Simulation summary

Q: What does r2SCAN+rVV10 give for the (241) face of Ca3MgTe4 (Cmmm) (Ca2Te2 (out of Ca3MgTe4) termination above Ca3MgTe4 and, on the other side, CaMgTe2 (out of Ca3MgTe4) termination above Ca3MgTe4)?
A: The average surface energy is 0.62 J m-2 and the tensile surface stress averaged over both faces and all in-plane directions is 0.5 N/m.

Q: What does r2SCAN meta-GGA give for the (20-1) face of Sr2Mg3Cu2 (C2/m) (Mg termination above Cu, Mg and Cu and, on the other side, 2 Sr termination above Mg)?
A: The average surface energy is 0.69 J m-2 and the tensile surface stress averaged over both faces and all in-plane directions is 0.4 N/m.

Q: What does r2SCAN meta-GGA give for the (110) face of C15 ScAl2 (ScAl termination above Al and, on the other side, Al termination above ScAl)?
A: The average surface energy is 1.56 J m-2 and the tensile surface stress averaged over both faces and all in-plane directions is 1.2 N/m.

Q: What does r2SCAN meta-GGA give for the (10-11) surface of Ti6AlSi (P-6m2) (ending in TiSi over TiAl and, on the other side, ending in 2 Ti over 2 Ti and TiAl)?
A: The average surface energy is 2.27 J m-2 and the tensile surface stress averaged over both faces and all in-plane directions is 1.9 N/m.

Task: estimate the r2SCAN meta-GGA result for the (111) face of BaHg (Pm-3m) (Hg termination above Ba and, on the other side, Ba termination above Hg).
Answer: average surface energy 0.52 J m-2 and tensile surface stress averaged over both faces and all in-plane directions 0.5 N/m

Task: estimate the r2SCAN meta-GGA result for the (10-12) face of ScAuGe (P63mc) (a half-occupied layer of Au termination above Ge and 2 Sc and, on the other side, a half-occupied layer of Au termination above Ge).
Answer: average surface energy 1.27 J m-2 and tensile surface stress averaged over both faces and all in-plane directions 1.1 N/m

Q: What does r2SCAN meta-GGA give for the (100) face of FeGe (C2/m) (Ge termination above 2 Fe and, on the other side, Ge termination above Fe)?
A: The average surface energy is 1.22 J m-2 and the tensile surface stress averaged over both faces and all in-plane directions is 0.5 N/m.

Q: What does r2SCAN meta-GGA give for the (103) surface of Ag3Ga2AlSe6 (I-4) (ending in 3 Se over GaAl2 and, on the other side, ending in 3 Ag over 3 Se, 3 Ag, 3 Se and 3 Ga)?
A: The average surface energy is 0.39 J m-2 and the tensile surface stress averaged over both faces and all in-plane directions is 0.0 N/m.

Q: What does r2SCAN+rVV10 give for the (11-1) face of Ag2Al2Te3S (C2) (AgAlTe termination above S and, on the other side, Ag termination above Te)?
A: The average surface energy is 0.46 J m-2 and the tensile surface stress averaged over both faces and all in-plane directions is 0.6 N/m.

Q: What does r2SCAN meta-GGA give for the (110) face of Sc2WMn3 (C2/m) (Sc termination above WMn2 and, on the other side, Mn termination above Sc)?
A: The average surface energy is 1.96 J m-2 and the tensile surface stress averaged over both faces and all in-plane directions is 1.2 N/m.

Q: What does r2SCAN meta-GGA give for the (100) face of Mn4CoAl5 (P4/mmm) (5 Al termination above Mn4Co and, on the other side, Mn4Co termination above 5 Al)?
A: The average surface energy is 2.02 J m-2 and the tensile surface stress averaged over both faces and all in-plane directions is 1.4 N/m.

Task: estimate the r2SCAN meta-GGA result for the (0001) face of HfPdGa (P-62c) (a half-occupied layer of Pd termination above 3 Ga and, on the other side, a half-occupied layer of Pd termination above Hf3Pd).
Answer: average surface energy 2.07 J m-2 and tensile surface stress averaged over both faces and all in-plane directions 1.0 N/m

Q: What does r2SCAN meta-GGA give for the (001) surface of MnNi5 (Cmmm) (ending in MnNi2 over 3 Ni and, on the other side, ending in 3 Ni over MnNi2)?
A: The average surface energy is 2.50 J m-2 and the tensile surface stress averaged over both faces and all in-plane directions is 1.8 N/m.

Task: estimate the r2SCAN meta-GGA result for the (0001) face of Ni2Fe3Sn(PO4)6 (R3) (Fe (out of FeO3) termination above Ni, 3 O (out of FeO3) and 3 O and, on the other side, Fe (out of FeO3) termination above 3 O (out of FeO3) and 3 O).
Answer: average surface energy 0.84 J m-2 and tensile surface stress averaged over both faces and all in-plane directions -0.3 N/m

Q: What does r2SCAN meta-GGA give for the (101) surface of NbMo7 (P4/mmm) (ending in NbMo over 2 Mo and, on the other side, ending in 2 Mo over 2 Mo and 2 Mo)?
A: The average surface energy is 3.23 J m-2 and the tensile surface stress averaged over both faces and all in-plane directions is 2.0 N/m.

Q: What does r2SCAN meta-GGA give for the (110) face of Cu2CdSiTeSe3 (Cm) (a half-occupied layer of Te termination above Cu and, on the other side, a half-occupied layer of Te termination above Cd)?
A: The average surface energy is 0.48 J m-2, the bulk CBM minus lowest unoccupied surface-state energy is 0.23 eV and the tensile surface stress averaged over both faces and all in-plane directions is 0.5 N/m.

Q: What does r2SCAN meta-GGA give for the (111) face of cubic Laves phase LaPt2 (Pt termination above La and, on the other side, La termination above 3 Pt)?
A: The average surface energy is 1.47 J m-2 and the tensile surface stress averaged over both faces and all in-plane directions is 3.1 N/m.

Q: What does r2SCAN meta-GGA give for the (001) face of MgHfRhIn (P4mm) (Mg termination above Rh and, on the other side, In termination above Hf)?
A: The average surface energy is 0.87 J m-2 and the tensile surface stress averaged over both faces and all in-plane directions is -0.4 N/m.

Task: estimate the r2SCAN meta-GGA result for the (001) surface of Sc3RuC4 (C2/m) (ending in Sc over Sc, 2 C and Ru and, on the other side, ending in Sc over 2 C and Ru).
Answer: average surface energy 2.20 J m-2 and tensile surface stress averaged over both faces and all in-plane directions 1.4 N/m

Task: estimate the r2SCAN+rVV10 result for the (0001) face of hexagonal GeSb4Te7 (P-3m1) (Te termination above Sb, Te and Sb and, on the other side, Te termination above Sb, Te and Ge).
Answer: average surface energy 0.16 J m-2, cleavage energy 20.0 meV/Å^2 and tensile surface stress averaged over both faces and all in-plane directions 0.2 N/m

Q: What does r2SCAN meta-GGA give for the (100) face of CaNiGa6 (P4/mmm) (CaNiGa2 termination above 4 Ga and, on the other side, 4 Ga termination above CaNiGa2)?
A: The average surface energy is 0.96 J m-2 and the tensile surface stress averaged over both faces and all in-plane directions is 1.9 N/m.

Task: estimate the r2SCAN meta-GGA result for the (001) face of Ag2BeSiS4 (I-4) (a half-occupied layer of AgBe termination above 2 S).
Answer: average surface energy 0.62 J m-2, offset of occupied surface levels above the VB edge 0.56 eV and tensile surface stress averaged over both faces and all in-plane directions -0.5 N/m

Q: What does r2SCAN meta-GGA give for the (111) face of BaPtP (P213) (a half-occupied layer of Ba termination above P and, on the other side, a half-occupied layer of Ba termination above Pt)?
A: The average surface energy is 0.86 J m-2 and the tensile surface stress averaged over both faces and all in-plane directions is 0.6 N/m.

Q: What does r2SCAN meta-GGA give for the (001) face of La2NiIrZn4 (Amm2) (La termination above 2 Zn)?
A: The average surface energy is 1.05 J m-2 and the tensile surface stress averaged over both faces and all in-plane directions is 1.2 N/m.